DFT results

MgZnSi2Sb3P (P1), +1.6% uniaxial strain along [001] by DFT-HSE06 -> calculated band gap 1.28 eV
TaO (Fm-3m) by M06-SX -> calculated band gap 0.00 eV